First-principles data

We ran TM on Hf2Zr3N4 in P-3m1, No. 164 and found that its calculated band gap is 0.00 eV.
We ran PBEsol on Co4Al3Ge in P4/mmm, No. 123 (at a pressure of 10 GPa) and found that its lattice constant a is 2.793 Å, its lattice constant c is 11.14 Å, its density is 7.439 g/cm³, its mean distance to the nearest neighbour is 2.401 Å and its mean distance from the Ge site to its 8 nearest neighbours is 2.392 Å.
We ran r2SCAN on Y4BiTe3 in Cmmm, No. 65 and found that its density of states within about 0.4 eV of the Fermi level is 0.507 states/eV per atom and its energy relative to the I4/mmm order is 1.710 meV/atom.
We ran BLYP on MgBe3Te4 in P-43m (remark: doubtful: it includes the strain energy of another functional's geometry) and found that its formation energy is -0.54 eV/atom.
When CaRu2S5O in Cm, No. 8 (ε_[100] = -1%, uniaxial) is calculated with r2SCAN, the density of states within about 0.2 eV of the Fermi level is 0.379 states/eV per atom, the energy relative to the unstrained cell is 0.642 meV/atom and the uniaxial stress, positive in tension is -1.155 GPa.
When BaCaTi2O6 in Amm2, No. 38 is calculated with r2SCAN, the electron effective mass is 0.73 m_e.
We ran r2SCAN on VW in Pm-3m, No. 221 and found that its density of states within about 0.2 eV of the Fermi level is 0.819 states/eV per atom, its mean Fermi velocity is 5.782 10⁵ m/s, its shear modulus (Hill average) is 53.83 GPa, its Young's modulus (Hill average) is 151.0 GPa, its energy relative to the Cmmm structure is -9.56 meV/atom and its Poisson's ratio (Hill average) is 0.403.
We ran r2SCAN on Sr2UNiO6 in Fm-3m, No. 225 (remark: doubtful) and found that its lowest optical phonon at the zone centre (negative if imaginary) is -158.2 cm⁻¹.
When CeNiGe in P6_3/mmc, No. 194 is calculated with TASK, the calculated band gap is 0.15 eV.
When Y2Fe17C3 in R-3m, No. 166 is calculated with PBE, the largest spin moment on one atom is 2.620 μB.
When IrFeBi2O8 in Cmmm is calculated with HSE06, the calculated band gap is 0.00 eV.
We ran PBEsol on GaAl3P3As in P3m1, No. 156 and found that its shear modulus (Hill average) is 44.04 GPa, its Young's modulus (Hill average) is 112.1 GPa, its elastic constant C11 is 147.1 GPa, its elastic constant C12 is 55.91 GPa and its elastic constant C13 is 41.01 GPa.
We ran PBEsol+DMFT on VNi2Si3 in I-42d, No. 122 and found that its largest lasting moment of a d shell in the paramagnet is 0.756 μB, its largest instantaneous moment of a d shell is 2.038 μB and its mass enhancement of the quasiparticles is 1.500.
When BSe (boron monoselenide) in P-3m1, No. 164 is calculated with revM11, the onset of strong absorption (10 per μm) is 8.783 eV, the reflectance at 589 nm is 12.82 %, the refractive index at 589 nm is 2.115, the extinction coefficient at 589 nm is 0.000, the refractive index at 193 nm is 2.395 and the extinction coefficient at 193 nm is 0.000.
When Sc2MnGa in P4/mmm, No. 123 is calculated with MACE-MPA-0 (machine-learned potential), the bulk modulus is 55 GPa.
When Nb3W3Ga2 in R32, No. 155 is calculated with rSCAN, the density of states within about 0.2 eV of the Fermi level is 0.972 states/eV per atom.